Pt3TiS3Te4Se (Cm), (100) in-plane biaxial strain of +1.6% / rev-vdW-DF2 / electronic density of states near the Fermi level (within about 0.4 eV): 0.339 states/eV per atom / strain-induced change in total energy: 4.289 meV per atom / direction-averaged in-plane stress σ_ip (positive for tension): 1.868 GPa
SrBaPCl (R3m) / HSE06 / calculated bandgap energy: 2.09 eV
indium antimonide (R-3m) / BEEF-vdW / bulk elastic modulus: 41 GPa; vs expt.: InSb (zincblende, F-43m): bulk modulus = 47 GPa
MnSr2O3 (C2/c), (001) in-plane biaxial strain of +2% / PBEsol (remark: not the ground state; doubtful) / harmonic average of the effective mass of holes over crystal directions: 2.445 mₑ
SnCaS2 (P4/mmm) / PBEsol (remark: without LO-TO splitting) / ω_max(Γ): 229 cm^-1
NpS2 (P4/nmm) / AM05 / volume: 18.3 Å3/atom
BiBa4Te2Br (I4/mmm) / PET-OMAD-S+D3(BJ) (machine-learned potential) / bulk elastic modulus: 33 GPa
Pd2LaCaAs2 (P-3m1), (0001) in-plane biaxial strain of -1.5% / PBEsol / volume: 20.9 Å3/atom
Al8Pd7Ag (Cm) / PET-OMat-S (machine-learned potential) / lowest q = 0 optical phonon frequency ν_opt (minus sign if imaginary): 67.19 cm^-1
Ti3InN (Pm-3m), +2% biaxial strain in the (001) plane / r2SCAN / strain-induced change in total energy: -0.590 meV per atom / direction-averaged in-plane stress σ_ip (positive for tension): 1.638 GPa
AuZn2Pb (P4/mmm) / AM05 / reflectivity at 589 nm: 85.56 % / n at 589 nm: 1.334 / optical constant k at λ = 589 nm: 5.614 / n at 193 nm: 0.701 / optical constant k at λ = 193 nm: 1.717
Al4AgNi (P3m1) / r2SCAN / mass per unit volume: 5.122 g/cm3 / mean NN distance: 2.625 angstrom / unit-cell parameter a: 2.835 angstrom / unit-cell parameter c: 12.78 angstrom / average Ag-site bond length (12 nearest neighbors): 2.826 angstrom
LuHBrI (P-3m1), P-3m1 chemical order, 15% hetero-pairs / vdW-DF / calculated bandgap energy: 2.99 eV
PbNiC2O6 (R-3m), at 7.5 GPa / r2SCAN / harmonic average of the effective mass of holes over crystal directions: 3.016 mₑ / largest on-site spin moment: 1.713 μB
CdRb2GeSe4 (I-4), I-4 chemical order, 33% hetero-pairs / vdW-DF3-opt1 (remark: doubtful: it includes the strain energy of another functional's geometry) / relative energy vs. the I-4 ordering with 100% heteroatomic pairs: 94.57 meV per atom
87R-silicon carbide / HSE06 / calculated bandgap energy: 2.89 eV; vs expt.: SiC (6H, P63mc): band gap = 2.9 eV (298 K)
Ta3NbRu2 (C2/m) / MACE-MPA-0 (machine-learned potential) / isotropic shear modulus μ (Hill approximation): 73.66 GPa / Hill Young's modulus E_H: 202.1 GPa / maximum phonon frequency at Γ (simulation cell): 236.7 cm^-1 / ΔE vs. Amm2 order: -0.972 meV per atom / ν_VRH: 0.372 / polycrystalline longitudinal elastic wave velocity v_l: 5.086 km s⁻¹
Cr5Se4 (I4/m) / LAK (remark: doubtful: it includes the strain energy of another functional's geometry) / formation energy: 0.05 eV atom⁻¹
Nb12Li7N24 (P-1) / r2SCAN / volume: 12.1 Å3/atom
PtTeSe (Pmn21) / r2SCAN / formation energy: -0.24 eV atom⁻¹
Ta3NbW2C3 (P3m1), P3m1 order with 12% unlike pairs / r2SCAN / volume: 13.4 Å3/atom
CoMnB2 (Pmc21) / PBEsol+SOC / calculated bandgap energy: 0.00 eV
niobium carbide (F-43m) / PBEsol+DMFT / maximum long-time d-shell magnetic moment in the paramagnetic phase: 0.077 μB / maximum instantaneous local moment of a d shell: 1.616 μB / mass enhancement m*/m: 1.070
Zn2Mg2TeS3 (Cm) / r2SCAN / electron effective mass m*: 0.20 mₑ
C7H6Bi2 (P21) / HSE06+D3 / calculated bandgap energy: 1.79 eV
B2AsBi (R3m) / r2SCAN / C33: 255.7 GPa / C44: 78.62 GPa / ν_VRH: 0.167 / polycrystalline longitudinal elastic wave velocity v_l: 5.438 km s⁻¹ / isotropic aggregate V_S: 3.439 km s⁻¹ / elastic Debye temperature θ_D: 437.4 K
In3Zr2Sc (Cmmm) / r2SCAN-L (remark: doubtful: it includes the strain energy of another functional's geometry) / formation energy: -0.38 eV atom⁻¹
Ge8Cd2SeS5Te4 (Cm) / HSE06 / calculated bandgap energy: 1.04 eV
Mn4PdPt (Amm2) / r2SCAN (remark: doubtful: the run may have ended in a false, metastable or unconverged electronic or spin state) / electronic density of states near the Fermi level (within about 0.2 eV): 0.905 states/eV per atom / DOS spin polarization near E_F: 7.16 % / largest on-site spin moment: 3.493 μB
Sc3BP4 (R3m) / r2SCAN / volume: 22.0 Å3/atom
AgLiGe2 (P-6m2) / optPBE-vdW / lowest q = 0 optical phonon frequency ν_opt (minus sign if imaginary): -51.07 cm^-1
ZrHf4S6Se4 (P3m1), under 2 GPa / PET-OMat-S+D3(BJ) (machine-learned potential) / volume: 21.6 Å3/atom